formula & symmetry & case & functional & result \\
\hline
trigonal Ca$_{2}$PbS$_{3}$ & P$\bar{3}$m1 & - & r2SCAN+rVV10 & computed band gap 2.5 eV \\
orthorhombic NaYSnTe$_{3}$ & Imm2 & temperature: 600, bands: hse06, carriers: holes, doping: 19 & r2SCAN's bands fitted to HSE06's (with spin-orbit coupling) & band gap of the bands used, in HSE06 with spin-orbit coupling 1.48 eV \\
trigonal LiThAgAs$_{2}$ & P3m1 & - & r2SCAN meta-GGA & bulk modulus 72 GPa \\
triclinic LaAgSn$_{2}$(P$_{2}$S$_{6}$)$_{2}$ & P1 & - & HSE06 hybrid DFT & computed least direct gap 2.77 eV; computed band gap with spin-orbit coupling 2.66 eV \\
ScGeTaN4 & P41 & - & r2SCAN meta-GGA & rise of the highest Raman-active line for 1% of linear compression 31.2 cm⁻¹ \\
Cd2GaAsS2 & Cmc21 & (100) surface & r2SCAN+rVV10 & surface energy 0.6 J/m² \\
rhombohedral Tl$_{2}$Pd$_{3}$PtSe$_{6}$ & R$\bar{3}$m & - & r2SCAN meta-GGA & magnetic moment 0.0 μB per atom \\
tetragonal AuBTe$_{2}$ & I$\bar{4}$2d & - & HSE06+D3, of the electrons alone, at long wavelengths & birefringence 0.101; refractive index 3.453 \\